Calculated properties

Q: What does PET-OMAD-S (machine-learned potential) give for TaTi2Si3 [P2/m]?
A: The cell volume per atom is 14.7 Å3/atom.

Q: What does r²SCAN give for a sheet of Hf3S2SeTe3 [R3] (layer count 1) (remark: doubtful: it includes the strain energy of another functional's geometry)?
A: The ΔH_f is -1.33 eV per atom.

Q: What does GGA-PBEsol give for HfSnGe2O8 [Imm2]?
A: The effective mass of electrons is 0.26 m_0.

Q: What does HSE give for laurionite-type HPbOI?
A: The calculated lowest direct band-gap energy E_dir is 3.786 eV.

Task: estimate the HSE result for Co substituting for Ca in pyrochlore Ca2Ta2O7 (1 out of 8).
Answer: calculated E_gap (HOMO-LUMO) 3.642 eV, total spin moment per cell 3 μ_B and largest on-site spin moment 2.605 μ_B

Q: What does GGA-PBEsol give for W substituting for Ir in Nb3Ir [Pm-3n] (1 out of 8) (remark: doubtful)?
A: The energy of substitution is 1.58 eV.

Q: What does r²SCAN give for the (010) surface plane of YPtAg [Cmcm] (t_film = 14.3 Å)?
A: The work function is 2.64 eV.

Q: What does SOGGA11 give for Pt substituting for Ni (site 2 of 3) in Ba6Ni5O15 [R32] (1 out of 5) (remark: doubtful)?
A: The calculated largest gap near E_F is 0.262 eV.

Task: estimate the HSE result for Zn substituting for Si (site 1 of 8) in 24R-SiC [R3m] (12.5% Zn doping).
Answer: calculated E_gap (HOMO-LUMO) 0.000 eV

Q: What does BEEF-vdW give for the (010) surface plane of Mg2Cd3Se2Te3 [Cm] (t_film = 8.9 Å) (remark: doubtful: it includes the strain energy of another functional's geometry)?
A: The surface formation energy is 0.32 J/m2.

Task: estimate the GGA-PBEsol result for Ni3GeSi2 [P21/m].
Answer: lowest Γ-point phonon frequency excluding acoustic modes (imaginary reported as negative) 111.0 cm^-1

Task: estimate the GGA-PBEsol result for the (110) surface of VNiGe [Pnma] (4.6 Å film).
Answer: work function 4.64 eV